| Compound | Case | Functional | Remark | Result |
|---|---|---|---|---|
| slab of Si(100)-(2×1) with one NH₂ and one H bonded to every dimer, NH₂ lining one side of the row and H the other | etch step (*Si)2(*SiH)Si(NH2) + HCl(g) → (*Si)2(*SiH)SiCl + NH3(g) (HCl replacing NH2), cell area 1.18 nm² | r2SCAN+rVV10 | - | change in the cell's outward dipole (after the step, with any gaseous product gone, from the surface before the step) -0.15 e Å |
| gas-phase dissociation As(vinyl)⁻ → As⁻ + C2H3 | - | ωB97M-V//ωB97X-D3(BJ) | not checked against measurements | dissociation energy at 0 K 3.11 eV |
| pair of neutral C and S atoms in vacuum | ΔE = E_pair − ΣE_atom, lowest electronic state identified | scalar-relativistic MP2 | not checked against measurements | interaction energy (0.35 Å apart) 702.9 eV; interaction energy (0.4 Å apart) 498.8 eV; interaction energy (0.45 Å apart) 363.7 eV; interaction energy (0.5 Å apart) 272.5 eV; interaction energy (0.6 Å apart) 164.5 eV; interaction energy (0.7 Å apart) 105.8 eV |
| the reaction SiHI3* → SiHI2* + I* on Ni/Si-terminated NiSi(010) (axes b < a < c) | - | harmonic transition-state theory on optB88-vdW//rev-vdW-DF2 | the same calculation in rev-vdW-DF2 missed its lab check on barriers; a bond is so stretched that an adsorbate may be little more than its pieces; a reactant or product has no intact minimum | log10 of the backward rate constant in s⁻¹ (300 °C, per site at unit coverages) 11.4 |
| pair of neutral Al and Hf atoms in vacuum | spin-polarized (unrestricted), lowest state found | scalar-relativistic r2SCAN | - | expectation value of S² (0.25 Å apart) 3.78; expectation value of S² (0.3 Å apart) 0.77; expectation value of S² (0.35 Å apart) 3.75; expectation value of S² (0.4 Å apart) 3.76; expectation value of S² (0.45 Å apart) 3.76; expectation value of S² (0.5 Å apart) 3.76 |
| amorphous 5:1:3 indium-gallium-zinc oxide | O atom (bonded to 2 In, 1 Ga and 1 Zn; 3.98 Å from the defect) at interstitial H (charge -1; as a hydroxyl; nearest metals Zn at 2.3 Å, Zn at 2.6 Å, Zn at 2.6 Å, In at 2.7 Å and Ga at 3.0 Å) | r²SCAN | such values missed their lab check; a learned potential made the glass; it may ionize in a larger cell; metals trap two of the electrons, and in HSE06 such forms are almost never as stable as charge +1; the sign means little, as η is near 1 | quadrupole coupling C_Q of ¹⁷O -2.23 MHz; field-gradient asymmetry η 0.99 |
| fluorinated bixbyite In₂O₃(111), F areal density 3.4 × 10¹⁴ cm⁻² | reaction In* + F* + HCOOH(g) → In(HCOO)* + HF(g) at a top In atom (originally bonded to 3 O and 3 F), 1.78 nm² supercell | rev-vdW-DF2//r2SCAN+rVV10 | not checked against measurements; a state may be metastable | reaction energy of the ligand's uptake 0.07 eV |
| the reaction AlH2(N(CH3)2)* → AlH(N(CH3)2)* + H* on Al/Co-terminated CoAl(110) | - | harmonic transition-state theory on optB88-vdW//rev-vdW-DF2 | the same calculation in rev-vdW-DF2 missed its lab check on barriers | log10 of the forward rate constant in s⁻¹ (200 °C) 13.0; log10 of the forward rate constant in s⁻¹ (300 °C) 13.1; log10 of the forward rate constant in s⁻¹ (400 °C) 13.1; log10 of the backward rate constant in s⁻¹ (300 °C, per site at unit coverages) 11.8; log10 of the reaction probability per collision from the gas (300 °C) 0.0 |
| pair of neutral Mg and K atoms in vacuum | ΔE = E_pair − ΣE_atom, lowest electronic state identified | scalar-relativistic CCSD(T) | not checked against measurements | interaction energy (0.4 Å apart) 1096.9 eV; interaction energy (0.45 Å apart) 802.5 eV; interaction energy (0.5 Å apart) 591.4 eV; interaction energy (0.6 Å apart) 341.3 eV; interaction energy (0.7 Å apart) 213.5 eV; interaction energy (0.8 Å apart) 143.5 eV |
| gas-phase ligand exchange Ni(CH2CHCH2)Cp + Al(CH3)2Cl → NiCpCl + Al(CH2CHCH2)(CH3)2 | - | collision-limit rate theory on CCSD(T)//ωB97X-D3(BJ) | not checked against measurements; no saddle was found, and the real rate may be far lower; a large T1 diagnostic; one step's saddle wasn't found in DFT; needs a change of spin, so may be far slower | log10 of an upper bound on the rate constant in cm³ molecule⁻¹ s⁻¹ (100 °C, triplet path, high-pressure limit) -28.9; log10 of an upper bound on the rate constant in cm³ molecule⁻¹ s⁻¹ (200 °C, triplet path, high-pressure limit) -24.6; log10 of an upper bound on the rate constant in cm³ molecule⁻¹ s⁻¹ (300 °C, triplet path, high-pressure limit) -21.8; log10 of an upper bound on the rate constant in cm³ molecule⁻¹ s⁻¹ (400 °C, triplet path, high-pressure limit) -19.8 |
| non-crystalline InGaZnO₄ formed by cooling at 270 kelvin per picosecond | O atom (neighbours Zn at 1.98 Å (which has 4 O), Zn at 1.98 Å (5 O), In at 2.08 Å (4 O), Zn at 2.19 Å (4 O); 3.14 Å from the defect) at an O vacancy holding one H (charge -1; as H on metal; the missing O was bonded to 2 In and 1 Ga; nearest metals Ga at 1.6 Å, In at 2.1 Å, In at 2.7 Å, Ga at 3.5 Å and Ga at 3.6 Å) | HSE06 ΔSCF on r2SCAN geometries | not checked against measurements; a learned potential made the glass; it may ionize in a larger cell; metals trap two of the electrons, and in HSE06 such forms are almost never as stable as charge +1; without the cell's charged background, about 0.2 eV higher per unit of positive charge | core-level O 1s binding-energy shift (relative to its element's mean in the defect-free film) -0.41 eV |
| clean C54-TiSi₂(001) | reaction Ru(acac)2(CO)2 → Ru(acac)(CO)2* + acac* (with further changes of bonds; Ru(acac)2(CO)2 = bis(acetylacetonato)dicarbonylruthenium), supercell area 1.57 nm², p_gas = 10 Pa | transition-state theory on optB88-vdW//r2SCAN+rVV10 | r2SCAN+rVV10 missed its lab check on sticking probabilities; a higher saddle may lie on the way; a lower, reacted state exists; crowded by its periodic images; includes a rearrangement of the surface; its electronic state is in doubt; other bonds change too; the adsorbed molecule has a nearly broken bond; the product can fall back, so it assumes a further step that takes 1 s; the slab has a lower form | log10 of the net rate per site in s⁻¹, ignoring competing reactions (150 °C) -0.7; log10 of the net rate per site in s⁻¹, ignoring competing reactions (250 °C) -0.4; log10 of the net rate per site in s⁻¹, ignoring competing reactions (350 °C) -0.3; log10 of the net rate per site in s⁻¹, ignoring competing reactions (450 °C) -0.1 |